Calculated properties

When K$_{2}$Na$_{2}$MgZn$_{3}$P$_{4}$ [Fmm2, orthorhombic] is calculated with AM05, the mean electron mass is 0.15 electron masses.
We ran PBEsol on niobium pentoxide [C2/m, monoclinic] (uniaxial strain ε = +3% along [001]) (remark: without LO-TO splitting) and found that its top optical phonon is 948 cm⁻¹. In the lab, unstrained Nb2O5 (N, C2/m) shows a highest zone-centre phonon of 995 cm⁻¹ (298 K).
When AgHg2AlTe4 [I-42m] is calculated with PBEsol, the bulk modulus is 46 GPa.
When Mg3Zn3S2Te2Se2 [Cm] is calculated with HSE06, the energy of formation is -1.02 eV per atom.
When Sc$_{3}$AsS$_{2}$Se$_{4}$ [Cm, monoclinic] (uniaxial strain ε = +0.75% along [010]) is calculated with HSE06+D3(BJ), the theoretical band gap is 1.36 eV.
We ran HSE06 on RbBiCl$_{3}$F [Cm, monoclinic] and found that its energy of formation is -1.71 eV per atom.
We ran HSE06 on Ga$_{3}$AlSb$_{2}$As$_{2}$ [Fmm2, orthorhombic] and found that its bulk modulus is 62 GPa.
When Al$_{4}$PAs$_{2}$Sb [I$\bar{4}$2m, tetragonal] (uniaxial strain ε = +2% along [100]) is calculated with PET-OMat-S (machine-learned potential) (remark: without LO-TO splitting), the top optical phonon is 390 cm⁻¹.
When TiTaAl$_{2}$ [Cmmm, orthorhombic] is calculated with PBEsol, the volume is 16.0 Å³ per atom.
When CaIrRhO$_{6}$ [P312, trigonal] is calculated with PBEsol (remark: without LO-TO splitting), the top optical phonon is 656 cm⁻¹.
When Pb$_{3}$Zn$_{2}$Te$_{5}$ [I$\bar{4}$m2, tetragonal] is calculated with r²SCAN, the lowest optical phonon at the zone centre (negative if imaginary) is -26.26 cm⁻¹.
We ran r²SCAN on HfCdNAs [R$\bar{3}$m, rhombohedral] and found that its density of states within about 0.2 eV of the Fermi level is 0.379 states/eV per atom.